We ran r2SCAN+rVV10 on CuPN2 [I-42d] and found that its calculated band-gap energy is 2.10 eV.
We ran r2SCAN on YGeBr [P4/nmm] and found that its calculated band-gap energy is 0.00 eV.
When Y₃S₂F₅ [R3̄m, No. 166] is calculated with r2SCAN, the calculated band-gap energy is 3.03 eV.
When CsKGeO3 [C2/m] is calculated with HSE06, the calculated band-gap energy is 5.14 eV.
When Pb₂AlSbO₆ [Fm3̄m, No. 225] is calculated with HSE06, the calculated band-gap energy is 3.44 eV.
We ran HSE06 on Ca₃PI₃ [Pm3̄m, No. 221] and found that its calculated band-gap energy is 2.10 eV.
When ZrCuSi2 [P4/nmm] is calculated with PBE, the calculated band-gap energy is 0.00 eV.
When CsPd₃Bi₂ [P6/mmm, No. 191] is calculated with r2SCAN+rVV10, the calculated band-gap energy is 0.00 eV.
We ran r2SCAN on Cs₂Li₃InO₄ [P4₂/nnm, No. 134] and found that its calculated band-gap energy is 3.45 eV.
We ran r2SCAN on Ru₂Pd₂Pt [P3̄m1, No. 164] and found that its calculated band-gap energy is 0.00 eV.
When TmScS3 [R-3] is calculated with HSE06 (remark: 4f levels left out), the calculated band-gap energy is 2.90 eV.
We ran DD-r2SCANH with spin-orbit coupling on BaTa2O3(AsO4)2 [R-3c] and found that its calculated band-gap energy is 6.25 eV.
When PbThF₈ [P1̄, No. 2] is calculated with HSE06, the calculated band-gap energy is 4.87 eV.
When Mg₃TeO₆ [R3̄, No. 148] is calculated with HSE06, the calculated band-gap energy is 5.10 eV.
When NaAsSeS [Cc] is calculated with r2SCAN+rVV10, the calculated band-gap energy is 1.15 eV.
We ran HSE06 on LiBiO₂ [Ibam, No. 72] and found that its calculated band-gap energy is 3.20 eV.
When RbPb₂Cl₅ [I4/mcm, No. 140] is calculated with HSE06, the calculated band-gap energy is 4.70 eV. In experiments on RbPb2Cl5 (monoclinic, P21/c), the band gap is 4.83 eV.
We ran PBE on Ir2P [Fm-3m] and found that its calculated band-gap energy is 0.00 eV.
We ran r2SCAN on Mo₂CuAl₅ [P4̄m2, No. 115] and found that its calculated band-gap energy is 0.00 eV.
When BaI₂·H₂O [Pnma, No. 62] (start: r²SCAN) is calculated with GW (G₀W₀@r2SCAN), the calculated band-gap energy is 6.07 eV.
We ran HSE06 on chrysoberyl (BeAl₂O₄) and found that its calculated band-gap energy is 8.33 eV. In the lab, BeAl2O4 (Pnma) shows a band gap of 9.0 eV (chrysoberyl, single crystal).
We ran PBE on AlB2-type ThNi₂ and found that its calculated band-gap energy is 0.00 eV.
We ran r2SCAN+rVV10 on elpasolite Cs₂NaYBr₆ and found that its calculated band-gap energy is 4.69 eV.
When Ga2I3 [P21/c] is calculated with HSE06+D3, the calculated band-gap energy is 3.03 eV.